Computed values

compound  symmetry  case  theory  remark  result
ScBiRu2O6  R3  Al substituting for Sc, 1 in 4  DFT (r2SCAN)  doubtful: the average over energy may be far from the value at the Fermi level itself, and can even change the other way  density of states within about 0.4 eV of the Fermi level 0.630 states/eV per atom
PtAu3 intermetallic  #187  -  DFT (PBEsol)  -  energy of formation 0.03 eV per atom
TiFe2Rh intermetallic  #216  (1 1 0) slab, slab thickness = 8.3 Å  DFT (r2SCAN)  doubtful  net moment 1.16 μB per atom
elemental silicon (Si)  -  substitutional F impurity (F_Si), 1 out of 32  DFT (r2SCAN)  -  lattice constant a 5.423 Å; mean distance from the doped site to its 4 nearest neighbours 2.529 Å; change in volume per atom -1.004 %
Sc5SbTe4  #87  neutral vacancy on the Te sublattice (V_Te), 30-atom host supercell  DFT (r2SCAN)  -  mean outward shift of the defect site's first shell of neighbours -0.496 Å; largest shift of a host atom 1.341 Å
ordered MoS0.5Te0.75Se0.75  #6  -  r²SCAN+rVV10  -  mean distance from Te to its 3 nearest neighbours 2.707 Å; mean distance from Se to its 3 nearest neighbours 2.540 Å
ordered Sc0.5Ga0.25Al0.25N  #8  Al-site Si (Si_Al), 1 out of 4  DFT (r2SCAN)  -  net spin moment of the cell 1 μB; largest spin moment on one atom 0.089 μB
strontium tungsten oxide SrW4O12  #229  neutral O interstitial (O_i), 34-atom host supercell  DFT (r2SCAN)  -  largest shift of a host atom 0.038 Å
Ti2GaN MAX phase  -  Ti-site Pb (Pb_Ti), 25% Pb substitution  DFT (r2SCAN)  -  density of states within about 0.4 eV of the Fermi level 0.449 states/eV per atom
yttrium indium selenide Y4InSe3  #139  -  DFT (PBEsol)  -  density of states within about 0.4 eV of the Fermi level 0.308 states/eV per atom; shear modulus (Hill average) 41.41 GPa; Young's modulus (Hill average) 104.8 GPa; elastic constant C11 183.9 GPa; elastic constant C12 20.80 GPa; elastic constant C13 18.37 GPa
La3Pt2NiZnSn2  #38  (0 1 0) slab, slab thickness = 12.9 Å  hybrid DFT (HSE06)  -  density of states within about 0.2 eV of the Fermi level 0.537 states/eV per atom
Y4ScP5  I4/m  neutral Li interstitial, 30-atom cell  DFT (r2SCAN)  -  largest shift of a host atom 0.223 Å
ordered CdSe0.6Te0.4  #8  Te-site As (As_Te) (site 1 of 2), 1 out of 6  DFT (r2SCAN)  -  substitution energy 1.49 eV
CoNi4 intermetallic  #12  -  MEAM (force field)  -  volume 11.0 Å³ per atom
Hf2InN  R-3m  -  DFT (r2SCAN)  -  lattice constant a 3.223 Å; lattice constant c 22.36 Å
CaCu4Zn2 intermetallic  #139  (1 0 1) slab, slab thickness = 3.9 Å  hybrid DFT (HSE06)  doubtful: the k-mesh, or the interpolation on it, may be too coarse  density of states within about 0.2 eV of the Fermi level 0.270 states/eV per atom
SrAg2GaSn intermetallic  #44  neutral Ga interstitial (Ga_i), 25-atom supercell, referenced to the pure elements  hybrid DFT (HSE06)  doubtful: it includes the strain energy of another functional's geometry  defect formation energy 1.23 eV
wurtzite ZnTe  P63mc  Ag substituting for Zn, 1 in 18  DFT (r2SCAN)  -  lattice constant a 4.316 Å; lattice constant c 7.117 Å; mean distance from the doped site to its 4 nearest neighbours 2.738 Å; change in volume per atom 0.393 %
Ba2PdCu3Sb4  C222  Sn substituting for Sb (site 2 of 3), 1 in 12  DFT (r2SCAN)  doubtful  substitution energy 0.24 eV
ordered Sn0.375Si0.625  #25  -  DFT (r2SCAN)  -  lattice constant a 4.104 Å; lattice constant b 4.142 Å; lattice constant c 11.82 Å
Fe2CoPt3 intermetallic  #65  -  DFT (PBEsol)  -  volume 13.3 Å³ per atom
NaAgF2  C2/m  (100) surface, 10.9 Å film  hybrid DFT (HSE06)  -  electron affinity 3.18 eV
Ru2PtGa3 intermetallic  -  film with its surfaces parallel to the (010) planes, film thickness ~13 Å, {110}-oriented with respect to the parent cubic axes  DFT (PBEsol)  -  work function 4.83 eV
TiNiAl5 intermetallic  #160  -  DFT (LDA)  -  density of states within about 0.4 eV of the Fermi level 0.543 states/eV per atom
barium lanthanum palladium antimonide BaLaPd2Sb2  #164  -  MACE-MPA-0 (machine-learned potential)  -  volume 27.8 Å³ per atom
caesium hexachloroplumbate(IV) (Cs2PbCl6)  #147  neutral vacancy on the Cl sublattice (V_Cl), 27-atom host supercell  evGW0@r²SCAN  -  calculated widest gap near the Fermi level 2.589 eV; calculated gap between filled and empty levels 1.827 eV
silver niobium selenide AgNbSe3  #63  (1 0 0) slab, slab thickness = 6.9 Å  HISS  doubtful: this k-mesh is coarse for a metal  electron affinity 4.97 eV
HfNiGa intermetallic  #189  -  r²SCAN+SOC  -  density of states within about 0.4 eV of the Fermi level 0.360 states/eV per atom
VW intermetallic  #74  (0 0 1) slab, slab thickness = 13.0 Å  DFT (PBEsol)  -  surface energy 3.23 J/m²
MgSc2Sn2 intermetallic  #127  (1 0 0) slab, slab thickness = 7.4 Å  DFT (r2SCAN)  -  mean distance to the nearest neighbour 2.930 Å; distance between the film's outermost nuclei 6.023 Å; shortest distance between two atoms 2.918 Å
SnB2TiO6  #148  neutral vacancy on the B sublattice (V_B), 40-atom supercell, referenced to the pure elements  mBEEF  doubtful: it includes the strain energy of another functional's geometry  defect formation energy 5.31 eV
barium ruthenium platinum oxide BaRuPtO6  #149  (11-20) slab, slab thickness = 10.5 Å  optB88-vdW  -  largest spin moment on one atom 1.481 μB